First-principles data

Crystal  Symmetry  Case  Method  Remark  Result
ordered AlTe0.25Se0.25S0.5  -  2D sheet  DFT (PBE)  -  mean NN distance 2.397 Å; thickness between the outermost atoms 5.169 Å; a-axis lattice constant 3.773 Å; unit cell dimension b 6.489 Å; ⟨d_NN⟩ (Al site, 4-fold coordination) 2.491 Å
Al2Ga2N3As  Cm  -0.75% uniaxial strain along [001]  DFT (r2SCAN)  -  computed E_g 0.0 eV
ordered InSb0.25P0.75  P-43m  +1.5% biaxial strain in the (001) plane  GFN1-xTB (tight binding)  -  E_strain 2.252 meV/atom; ⟨σ_∥⟩ (tension positive) 0.861 GPa
Ir2Pd2Si3Ge  Pm  -  MS2  -  DOS within ~0.2 eV of E_F 0.174 states/eV per atom
RbGeBr3  Pm-3m  at 2 GPa  PW91  -  Voigt–Reuss–Hill shear modulus 14.67 GPa; VRH Young's modulus 38.09 GPa; second-order elastic constant C11 67.79 GPa; second-order elastic constant C12 13.40 GPa; second-order elastic constant C44 9.45 GPa
HgZnSSe  R3m  -  SevenNet-l3i5+D3(BJ) (machine-learned potential)  without LO-TO splitting  highest phonon wavenumber at q = 0 (without LO–TO splitting) 274 1/cm
V3GeN  Cmcm  at 10 GPa  rev-vdW-DF2  -  DOS within ~0.2 eV of E_F 0.718 states/eV per atom
K2InFeF6  Fm-3m  -  PBE+U  -  largest atomic spin magnetic moment 4.370 Bohr magnetons